Simulation summary

* Rb$_2$UO$_4$ (rubidium monouranate) [I4/mmm], neutral Rb monovacancy, 35-atom cell: PBEsol (remark: doubtful: the moment doesn't fit the electron count, so bands are partly filled on this k-mesh) net spin moment of the cell 0.552 μB, largest spin moment on one atom 0.024 μB
* Sc2GaAl2N5 [R3m], neutral Al vacancy (site 1 of 2), 40-atom cell: LDA net spin moment of the cell 0.992 μB, largest spin moment on one atom 0.307 μB
* Ba$_3$V$_2$O$_8$ (barium orthovanadate) [R$\bar{3}$m], Rb incorporated on the Ba sublattice (6-fold site), 1 in 6: PBEsol net spin moment of the cell 1 μB, largest spin moment on one atom 0.230 μB
* rhombohedral Zn₄SSeTe₂ [R3m], Sb on the Zn site (Sb(Zn)) (next to 3 S and 1 Te), 1 in 16: PBEsol (remark: doubtful: the moment doesn't fit the electron count, so bands are partly filled on this k-mesh) net spin moment of the cell 0.704 μB, largest spin moment on one atom 0.210 μB
* Ba4PdP2 [I-42d], Ir substituting for Pd, 1 in 4: HSE06 (remark: doubtful) net spin moment of the cell 0.000 μB, largest spin moment on one atom 0.001 μB
* GaAlBN$_3$ [Cc], neutral B monovacancy, 36-atom cell: PBEsol (remark: doubtful: the cell, or its vacuum, may be too small for this result) net spin moment of the cell 1 μB, largest spin moment on one atom 0.314 μB
* ZrNb$_2$MoS$_8$ [Imm2], neutral S monovacancy (site 4 of 4), 24-atom cell: r²SCAN+D3(BJ) (remark: doubtful: a missing or small moment may come from starting with too little spin, or none) net spin moment of the cell 0.085 μB, largest spin moment on one atom 0.183 μB
* Zn$_7$S$_4$Se$_3$ [R3m], P incorporated on the S sublattice (site 1 of 4), 25% P: mBEEF (remark: doubtful) net spin moment of the cell 0.076 μB, largest spin moment on one atom 0.033 μB
* LiAlP$_2$S$_6$, Te incorporated on the P sublattice in a sheet, 1 in 8: PBEsol net spin moment of the cell 1 μB, largest spin moment on one atom 0.217 μB
* ZnAl$_2$Te$_4$ (zinc aluminum telluride) [P$\bar{4}$2m], In incorporated on the Zn sublattice, 1 in 4: PBEsol+D3 (remark: doubtful: the moment doesn't fit the electron count, so bands are partly filled on this k-mesh) net spin moment of the cell 0.853 μB, largest spin moment on one atom 0.118 μB
* MgAl$_2$Se$_4$ [P$\bar{4}$2m], neutral Mg monovacancy, 28-atom cell: r²SCAN+SOC net spin moment of the cell 1.989 μB, largest spin moment on one atom 0.288 μB, largest orbital moment on one atom, in size 0.008 μB
* wurtz-stannite Ag$_2$CdGeS$_4$, vanadium incorporated on the Ag sublattice, 1 in 8: r²SCAN+D3(BJ) net spin moment of the cell 3.926 μB, largest spin moment on one atom 2.607 μB